Computed values

Q: What does r2SCAN meta-GGA give for an O atom (bonded to 3 In and 1 Zn; 3.81 Å from the defect) at interstitial H (charge -1; as a hydroxyl; nearest metals Ga at 2.2 Å, Zn at 2.3 Å, In at 2.4 Å, In at 3.0 Å and In at 3.0 Å) in a-In–Ga–Zn–O with cation ratio In:Ga:Zn = 2:1:1 (remark: such values missed their lab check; a learned potential made the glass; it may ionize in a larger cell; metals trap two of the electrons, and in HSE06 such forms are almost never as stable as charge +1)?
A: The ¹⁷O quadrupole coupling constant (C_Q) is -3.44 MHz and the ηQ is 0.14.

Task: estimate the r2SCAN+rVV10 on rev-vdW-DF2 geometries result for an ordered monolayer of the amine C6H7N (R-NH2 → RNH2*, R = phenyl) on bare Cu(110) substrate (areal density 3.72 nm⁻², 1-molecule supercell) (remark: this kind of calculation missed its lab check; such changes were mostly too negative; a thicker slab binds a little more weakly).
Answer: change in work function after coating (Δφ) -1.63 eV

Q: What does r2SCAN ΔSCF on r2SCAN+rVV10 geometries give for a C atom (bonded to O and Ni, and to Si of the surface) of intact adsorbed Ni(CO)4 on clean NiSi(010) (Pnma setting, b the shortest axis) (surface concentration Γ = 0.89 nm⁻²) (remark: its lab check passed, but had no case like this; the thin slab distorts; the surface is metastable, as it has a lower form; partly dissociated, with a bond stretched by over 18%; at best metastable, as a reacted form is lower)?
A: The C 1s binding energy (referenced to the Fermi level, calibrated to one measured line) is 285.60 eV.

Q: What does transition-state theory on rev-vdW-DF2//r2SCAN+rVV10 give for the reaction O-SnCl* + Sb(SiMe3)3 → O-Sn(Sb(SiMe3)2)* + SiMe3Cl (ligand swap with a co-reactant; following O-H* + SnCl2 → O-SnCl* + HCl; the grafted Sn is bonded to one O and one OH of the surface) on α-cristobalite SiO2(101) with 4.9 Q3 silanols (single Si-OH) per nm² (1.63 nm² surface cell) (remark: not checked against measurements)?
A: The log10[k(100 °C)/s⁻¹], starting from the adsorbed state is -4.6, the log10[k(200 °C)/s⁻¹], starting from the adsorbed state is -1.0, the log10[k(300 °C)/s⁻¹], starting from the adsorbed state is 1.3 and the log10[k(400 °C)/s⁻¹], starting from the adsorbed state is 3.0.

Q: What does PBEsol on rescaled r2SCAN geometries give for an additional F atom in a-Ti42Si8N50 (in one cell, at the most stable site, with nearby atoms Si 1.69, Ti 2.29, N 2.55 Å away, without zero-point energy) (remark: not checked against measurements; a most stable site has a host atom moved to another place, and a lower one may have been missed; a learned potential made the glass)?
A: The solution energy E_sol at the lowest-energy site (per atom, referenced to F2 gas) is -4.38 eV.

Task: estimate the non-spin-polarized r2SCAN+rVV10//rev-vdW-DF2 in VASP result for the reaction Co(acac)* → Co* + acac* on CoSi2(110) (acac: acetylacetonate) (remark: the same calculation in rev-vdW-DF2 missed its lab check; these minima needn't be the lowest).
Answer: forward energy barrier measured from the nearest reactant-side minimum along the reaction path 0.312 eV and reverse barrier from the local minimum just after the transition state 0.051 eV

Q: What does LDA + Kubo-Greenwood on PBEsol geometries give for a random distribution of S on the Al sublattice of tetragonal copper dialuminide (space group I4/mcm, no. 140) (Al-site fraction 4%, overall site fraction 2.9/100, no phonons, direction-averaged) (remark: many defects may have changed form on relaxing)?
A: The electrical resistivity in the T → 0 limit is 23.3 micro-ohm cm and the specific residual resistivity of the defects ρ0/c is 8.2 μΩ cm per % of sites.

Q: What does optB88-vdW//rev-vdW-DF2 give for splitting of chemisorbed MoI4 into adsorbed MoI3 and an iodine adatom on Si-terminated Mo5Si3(110) (remark: the same calculation in rev-vdW-DF2 missed its lab check; it probably has a faster way to split; only an estimate, as no saddle converged)?
A: The Ea from the adsorbed reactant is 0.42 eV and the energy of the activated complex relative to the reactant in the gas phase is -3.17 eV.

Task: estimate the B2GP-PLYP-D3(BJ)//ωB97X-D3(BJ) result for the gas-phase dissociative electron attachment e⁻ + W(vtms)(CO)4 → W(CO)4⁻ + SiMe3(vinyl) (vtms: vinyltrimethylsilane) (remark: not checked against measurements).
Answer: minimum energy thermochemically required for the reaction at 0 K 0.26 eV

Task: estimate the BEEF-vdW on rev-vdW-DF2 geometries result for an ordered monolayer of the phosphonic acid C7H9O3P (R-PO(OH)2 → RPO3H* + ½ H2, R = benzyl) on bare Ir(111) substrate (areal density 5.24 nm⁻², 2-molecule supercell) (remark: not checked against measurements).
Answer: substrate work function before coating 5.71 eV

Task: estimate the r2SCAN+rVV10 result for the reaction H2O(g) → O(surface) + H2(g) on Ge(111)–H (one H per surface Ge) after uptake of 14.4 O per nm² (1.25 nm² surface cell) (remark: this method missed its lab check on metals; a rebuilt layer, which a real surface needn't reach).
Answer: integral reaction energy at this coverage, averaged from zero coverage -0.08 eV

Task: estimate the B3LYP-D4/C-PCM result for the first transition state in the aqueous cleavage of the Si-H bond of SiH(SiH3)(OH)-H (a cluster model of silicon) by water (3 further explicit waters, in pure water, associative path; at this point: Si-O forms and 2 H transfers).
Answer: Si–H distance to the leaving group 1.564 Å, magnitude of the imaginary vibrational frequency 732 cm⁻¹, bond-forming Si–O distance 1.855 Å and angle between the forming bond and the leaving-group bond 174 deg

Task: estimate the harmonic transition-state theory on RPBE//rev-vdW-DF2 result for decomposition of adsorbed CH2C(CH2)N to adsorbed CH2CN and adsorbed CH2 on Hf/N-terminated HfN(100).
Answer: log10 k_fwd (s⁻¹) at 200 °C 0.0, log10 k_fwd (s⁻¹) at 300 °C 2.4, log10 k_fwd (s⁻¹) at 400 °C 4.1 and lg(k_rev/s⁻¹) at 300 °C, site-normalised, unit coverages 3.9

Task: estimate the CCSD(T)//ωB97X-D3(BJ) result for the gas-phase dissociative electron attachment e⁻ + TeH(NEt2) → TeH⁻ + NEt2 (remark: not checked against measurements).
Answer: minimum energy thermochemically required for the reaction at 0 K -0.33 eV

Q: What does DFT-LDA give for a bilayer of H-WSTe (S-W-Te from the bottom) on H-WSTe (Te-W-S from the bottom) in AbA AbA stacking (stacking listed bottom to top, anions in uppercase) (remark: not checked against measurements)?
A: The energy measured from that of the AbA BcB registry is 80.57 meV per unit cell and the spacing of the atomic planes bounding the van der Waals gap is 3.612 Å.

Q: What does DFT (PBEsol) give for Ru diffusion along the Ir(111)/Ti-terminated TiN(111) coincidence interface (16:13 heterointerface supercell, azimuthal angle 13.9°, misfit strain of 0.8% and 0.8% accommodated in TiN) (remark: the same calculation in r2SCAN missed its lab check; an idealized interface; metastable, as the host can rebuild around the defect)?
A: The [-101] diffusion activation energy, migration plus any defect formation is 4.40 eV and the [1-21] diffusion activation energy, migration plus any defect formation is 4.40 eV.

Task: estimate the r2SCAN meta-GGA result for the Ga-Ti pair (GaHf–TiHf) in hafnium zirconate (space group Pc, no. 7) (defect with net charge -1 in the polar orthorhombic polymorph, (001) planes occupied alternately by hafnium and zirconium).
Answer: O Bader charge (one atom, 1.0 Å from the defect center) -1.18 e, O Bader charge (one atom, 1.9 Å from the defect center) -1.31 e, O Bader charge (one atom, 2.4 Å from the defect center) -1.32 e, q_Bader(O) averaged over 2 atoms 2.5 Å from the defect center -1.29 e, q_Bader(O) averaged over 2 atoms 2.8 Å from the defect center -1.33 e and O Bader charge (one atom, 3.1 Å from the defect center) -1.32 e

Task: estimate the r2SCAN with semicore states result for an O atom (bonded to 1 In and 2 Ga at 1.83 to 2.16 Å) (the higher in coupling of 2 such) in a-InGaO (In:Ga = 1:1) (quenched sample no. 6, free of defects) (remark: such values missed their lab check; a learned potential made the glass).
Answer: ¹⁷O quadrupole coupling constant (C_Q) 5.68 MHz

Q: What does r2SCAN on r2SCAN+rVV10 geometries give for one triplet O2 molecule in a-GeO2 (lowest-energy interstitial site of one cell, centre 2.76 Å from the nearest pristine host atom, shortest nonbonded contact O···O 2.87 Å) (remark: not checked against measurements; a learned potential made the glass; the search can miss sites where the gas takes an electron or reacts)?
A: The solution energy (relative to the free gas, negative if bound) is -0.06 eV.

Task: estimate the DFT (PBEsol) result for (Ca, Si)-codoped w-AlN with Ca on 16.7% and Si on 16.7% of cation sites (ε = -3% (biaxial), (0001) film, Al32Ca8Si8N48 SQS supercell, collective wurtzite-to-wurtzite inversion via the layered-hexagonal geometry) (remark: not checked against measurements).
Answer: polarization reversal barrier 574.9 meV per formula unit, ΔE between final and initial polarization states, E_final − E_initial, with dopants kept on their original sites -10.1 meV per formula unit and ½ΔP on switching, c-axis component 141.1 μC/cm²

Q: What does HSE06 on r2SCAN geometries give for an O atom (bonded to 2 Ga and 1 Zn; 3.91 Å from the defect) at interstitial H (charge -1; as H on metal; nearest metals Zn at 1.6 Å, In at 1.9 Å, In at 2.8 Å, Ga at 3.1 Å and In at 3.4 Å) in amorphous In-Ga-Zn oxide (In:Ga:Zn = 3:2:1) (remark: such values missed their lab check; a learned potential made the glass; usually not the lowest form at this charge; includes a lasting rearrangement of the glass; the sign means little, as η is near 1)?
A: The ¹⁷O quadrupole coupling constant (C_Q) is 4.97 MHz.

Task: estimate the RPBE result for Cl-for-Cu substitution at the coincidence-site-lattice interface of θ-CuAl2(001) (Al-terminated) and TaN(0001) (WC-type, N-terminated) (1.08 nm² of interface per solute atom, surface cell ratio 3:15, relative rotation 15°, residual TaN strain 0.1% / -3.7%) (remark: the same calculation in r2SCAN missed its lab check; an idealized interface, with no sites tried inside the TaN; the fracture surfaces are metastable; may depend strongly on the coverage; the conductor would break within itself first).
Answer: Rice-Wang change in work of separation per solute atom, solute on the CuAl2 fracture surface (negative if embrittling) -1.85 eV

Q: What does r2SCAN with half a core hole give for an O atom (neighbours Ga at 2.03 Å (which has 6 O), In at 2.06 Å (6 O), In at 2.14 Å (6 O), In at 2.65 Å (6 O)) in amorphous In-Ga oxide (In:Ga = 2:1) (defect-free, quenched sample 3, 1 eV broadening, energy scale calibrated to ZnO's measured peak) (remark: such values missed their lab check; a learned potential made the glass)?
A: The rising-edge energy at 0.25 Mb in the O K-edge absorption spectrum is 531.44 eV, the centroid energy of the O K-edge absorption spectrum between 528 and 548 eV is 538.54 eV, the O K-edge XAS peak position (1st of 3 peaks) is 533.1 eV, the energy of the 2nd of 3 peaks in the O K-edge XANES is 535.5 eV and the O K-edge absorption peak energy (3rd of 3 peaks) is 538.4 eV.

Task: estimate the r2SCAN-D4/SMD//B3LYP-D4 result for the reaction of aqueous HF2⁻ with Si(SiH3)3-Cl (a cluster model of Si after halogen etching) that breaks the Si-Cl bond (with 2 extra explicit water molecules and 1 M etchant, via an associative route) (remark: this method missed its lab check).
Answer: Gibbs free energy of the reactant complex relative to the separated reactants at 25 °C 20.6 kJ mol⁻¹, ΔG of the adduct intermediate with respect to the separate reactants at 25 °C -2.5 kJ mol⁻¹ and Gibbs energy ΔG of the post-reactive complex relative to the reactants at infinite separation (25 °C) -16.8 kJ mol⁻¹

Task: estimate the r2SCAN+rVV10 result for the reaction Si-O + HBr → Si-Br + H-O of one molecule with one Si-O bond in H-free amorphous silicon oxycarbide with 9 at.% C (Si42C10O64 model) (single site chosen for a low-energy transition state: bond length 1.65 Å, Si under attack with 3 O and 1 C neighbors, departing O with 2 Si neighbors and a bond angle of 92°) (remark: this method missed its lab check on reaction energies; the glass is a bond-switching model).
Answer: reaction energy relative to the gas-phase molecule and the pristine glass (negative = exothermic) -0.29 eV

Task: estimate the r2SCAN+rVV10//rev-vdW-DF2 result for atomic H adsorbed on Mo(110) precovered with 2.3 acac per nm² (1.75 nm² cell, acac: acetylacetonate) (remark: the same calculation in rev-vdW-DF2 missed its lab check on clean surfaces; the layer has a lower arrangement that the search missed).
Answer: H2(g)-referenced formation energy -0.89 eV

Task: estimate the HSE06 hybrid DFT result for the Mg-Mg pair (MgTi–MgTi) in rutile titanium(IV) oxide (charge -1, spin 1/2, about C1 symmetry, nucleus: Ti with 6 O at 1.73 to 2.14 Å, 3.98 Å from the atom with the most spin) (remark: this charge is never the stable one).
Answer: ⁴⁷Ti Fermi contact term a_iso -0.85 MHz, A_dip(⁴⁷Ti) (A∥ = A_iso + 2A_dip) -0.24 MHz, CQ(⁴⁷Ti) -31.2 MHz, quadrupolar asymmetry parameter ηQ 0.72, Voronoi spin population of the atom 0.000 electrons and p contribution to the site's PAW-sphere spin magnetisation 0.001 electrons

Q: What does RPBE-D3//r2SCAN+rVV10 give for adsorbed HCOOH on fluorinated bixbyite-phase Y2O3(111) with a bridging F density of 3.1 nm⁻² (coverage 0.52 per nm², reacted: split into CHO2 (on Y) and H (on O), 1 O-H bond opened) (remark: not checked against measurements; other products may be lower)?
A: The reactive adsorption energy from the gas (negative if exothermic) is -2.21 eV.

Task: estimate the HSE06 on r2SCAN geometries result for an O atom (bonded to 1 Ga and 2 Zn; 3.04 Å from the defect) at an O vacancy (charge +2; the missing O was bonded to 1 In and 2 Zn; nearest metals Zn at 1.9 Å, Zn at 2.2 Å, Zn at 2.6 Å, In at 3.0 Å and In at 3.4 Å) in a-In–Ga–Zn–O with cation ratio In:Ga:Zn = 1:1:4 (remark: such values missed their lab check; a learned potential made the glass).
Answer: ¹⁷O quadrupole coupling constant (C_Q) 4.82 MHz

Q: What does r2SCAN meta-GGA give for N on O's site with added H near the interface of amorphous Al2O3 on amorphous In3GaZn2O8 (2.4 Å into the amorphous In3GaZn2O8 from interface 1) (remark: one site in one model; a metastable level in HSE06; the glass itself may hold the carrier; the passivant doesn't stay bonded at the defect; includes a wider rearrangement of the stack; its depth differs with its charge; the same calculation in HSE06 missed its lab check)?
A: The +5/+4 trap level above the valence band edge of amorphous In3GaZn2O8 is 1.08 eV and the +4/+3 trap level above the valence band edge of amorphous In3GaZn2O8 is 0.60 eV.

Task: estimate the LAK on r2SCAN geometries result for an O atom (bonded to 4 In; 2.88 Å from the defect) at an O vacancy holding two H (charge 0; as two H on metals; the missing O was bonded to 3 In; nearest metals In at 1.8 Å, In at 2.3 Å, In at 2.4 Å, In at 3.1 Å and In at 3.3 Å) in a-InZnO (In:Zn = 5:1) (remark: such values missed their lab check; a learned potential made the glass).
Answer: ¹⁷O quadrupole coupling constant (C_Q) 1.99 MHz

Task: estimate the r2SCAN+rVV10 result for perovskite-type NaTaO3 (P21/c phase, (111) film, biaxial strain of -2%) (remark: not checked against measurements).
Answer: fraction of O character at the top of the valence band 0.98, Ta contribution to the conduction band minimum 0.94 and O contribution to the conduction band minimum 0.05